First-principles data

Compound  Space group  Case  Method  Remark  E_strained − E_unstrained [meV atom⁻¹]
HfZrSi2O8  I-4m2  +4.5% biaxial strain in the (001) plane, other dimensions held  DFT-PBEsol  doubtful  54.62